Simulation summary

Stillinger-Weber (force field) predicts that Cd3Zn2S5 in R3m (+1% uniaxial strain along [11-20]) has a strain-induced change in total energy of 0.727 meV per atom and a uniaxial stress (tension positive) of 1.063 GPa.